Compound; Symmetry; Functional; Elastic constant (C11) [GPa]; Elastic constant (C12) [GPa]; Elastic constant (C13) [GPa]; Elastic constant (C22) [GPa]; Elastic constant (C23) [GPa]; Elastic constant (C33) [GPa]
monoclinic manganese iron niobium oxide MnFeNb₄O₁₂; P2₁; r2SCAN+U; 254; 128; 98.4; 224; 115; 211